DFT results

PbCaTi2O6 [#121] by HSE06 hybrid DFT => computed band gap 3.0 eV
PI3, 2D form by HSE06 hybrid DFT => computed band gap 2.7 eV
Na2CdSnSe4 [C2/m], -2.25% biaxial strain in the (010) plane by HSE06 hybrid DFT => computed band gap 1.0 eV
TiSi2O6 [C2], -1.5% biaxial strain in the (001) plane by HSEsol => computed band gap 6.0 eV